The (11-20) surface of InAuCuSb in P3m1 (4.3 Å film) was studied in DFT-PBE, where its work function Φ equals 4.37 eV.
Within PBE+D3(BJ), C substituting for N (site 1 of 8) in Ge2SiN4 in Pm (1 in 16) is found to have a total spin magnetic moment of the cell of 1 Bohr magnetons and a largest local spin magnetic moment μ_spin of 0.840 Bohr magnetons.
A (110)-oriented slab of intermetallic InBi (thickness ≈ 10 Å, N substituted for the outermost Bi) was studied in DFT-PBE, where its work function Φ equals 3.85 eV.
Sn2GeSe6 in P-31m was studied in rev-vdW-DF2, where its atomic volume equals 25.3 Å³/atom.